Y2RhSn(100) (P21/m), 11.6 Å thick film / r²SCAN / electron work function 3.84 eV
Ta2Se (P4/nmm), freestanding sheet, 2-layer slab / LDA / electron work function 3.94 eV
CsCO3 (R-3c), (11-20) surface, 5.9 Å film / PBEsol+D3 / electron work function 5.38 eV
LaNiGe2(110) (Pnma), 9.0 Å thick film / r²SCAN / electron work function 3.73 eV
Ta5WMo6(001) (Immm), 13.5 Å thick film / HISS / electron work function 4.73 eV
CuP4(010) (P21/c), 7.3 Å thick film / HSE / electron work function 5.32 eV
TiAlN(100) (I-4m2), 8.3 Å thick film / rMS-RPBEl / electron work function 3.19 eV
Sc6In2O(111) (Fm-3m), 15.4 Å thick film / r²SCAN / electron work function 3.90 eV
Mg4PdAl, (100) thin film, thickness ≈ 10 Å, Cd substituted for the outermost Mg / rev-vdW-DF2 / electron work function 4.28 eV
CoRuP2(001) (P21/m), 5.8 Å thick film / r2SCAN+rVV10 / electron work function 5.37 eV
Zr3TiTe8 (R-3m), freestanding sheet, 1-layer-thick film / HSE06+D3(BJ) / electron work function 4.91 eV
Fe7Co2(0001) (P-3m1), 21.8 Å thick film / HSE (remark: doubtful: the cells may be in different spin or electronic states, so their differences needn't come from the stated change) / electron work function 3.54 eV